We ran r2SCAN+rVV10 on the reaction Y-O + HBr → Y-Br + H-O of one molecule with one Y-O bond in amorphous Y₂O₃ network (at one 2.28 Å bond picked for a low transition state and for a low product, with the attacked Y bonded to 5 O, and the leaving O to 4 Y at angles of 92°, 92° and 132° to the bond, in the product) (remark: a learned potential made the glass; other bonds change too; the molecule falls apart with no barrier; the attacked bond doesn't fully break) and found that its distance between the attacked Y and the leaving O is 2.47 angstrom, its Y···Br separation of the attacked centre and the guest molecule's Br is 3.20 angstrom, its Br(molecule)–H(transferred) distance is 2.72 angstrom and its O(leaving)–H(transferred) distance is 1.01 angstrom.